Simulation summary

We ran DFT (r2SCAN) on Cu₃TiP₄O₁₆ (space group Pm) and found that its main component V_zz of the EFG tensor at Ti is 7.02 ×10²¹ V/m², its (V_xx − V_yy)/V_zz at the Ti site is 0.08, its modulus of the titanium nuclear quadrupole coupling e²Qq/h is 41.9 MHz and its highest Ti NQR frequency is 8.98 MHz.

We ran DFT (r2SCAN) on Al₃IrY₃Ge₂ (space group P6̄2m) and found that its main component V_zz of the EFG tensor at Ge is -9.36 ×10²¹ V/m², its (V_xx − V_yy)/V_zz at the Ge site is 0.00, its modulus of the germanium nuclear quadrupole coupling e²Qq/h is 44.3 MHz and its highest Ge NQR frequency is 7.39 MHz.